We ran hybrid DFT (HSE06) on Ag$_2$CuPuCl$_8$ (P$\bar{1}$) and found that its theoretical E$_{gap}$ is 1.4 eV.
When Er2WO6 (P2/c) is calculated with DFT (r2SCAN) (remark: 4f levels left out), the theoretical E$_{gap}$ is 3.8 eV.
When Ba2Nb15O32 (R-3) is calculated with hybrid DFT (HSE06), the theoretical E$_{gap}$ is 0.1 eV.
When NaTlInCl$_3$ (P2$_1$/m) is calculated with hybrid DFT (HSE06), the theoretical E$_{gap}$ is 1.3 eV.
When Fr$_3$K(TeO$_3$)$_2$ (P$\bar{3}$m1) is calculated with hybrid DFT (HSE06), the theoretical E$_{gap}$ is 4.5 eV.
When Sr$_2$ScCrO$_6$ (C2/m) is calculated with hybrid DFT (HSE06), the theoretical E$_{gap}$ is 1.4 eV.
We ran hybrid DFT (HSE06) on CsCmSe2 (R-3m) and found that its theoretical E$_{gap}$ is 2.6 eV.
We ran hybrid DFT (HSE06) on Cs$_2$NaAmI$_6$ (Fm$\bar{3}$m) and found that its theoretical E$_{gap}$ is 1.7 eV.